Calculated properties

Compound & Theory & Bulk modulus [GPa] \\
\hline
ThCr2Si2-type Co$_2$Si$_2$Sr & DFT (PBEsol) & 90 \\